Calculated properties

- LiTaWO6 (space group #102): r2SCAN density ρ 7.72 g/cc, formation energy ΔEcp relative to the most competing phases 34 meV per atom, energy of cohesion 6.48 eV/atom
- NaPd2 (space group #191): r2SCAN density ρ 7.74 g/cc, formation energy ΔEcp relative to the most competing phases 192 meV per atom, energy of cohesion 3.08 eV/atom, DOS at EF 0.66 per eV per atom
- LiInGeTe4 (space group #7): r2SCAN+rVV10 density ρ 5.06 g/cc, formation energy ΔEcp relative to the most competing phases 34 meV per atom, energy of cohesion 3.03 eV/atom
- Li3CoF5 (space group P21/c): r2SCAN+U density ρ 3.41 g/cc, formation energy ΔEcp relative to the most competing phases 45 meV per atom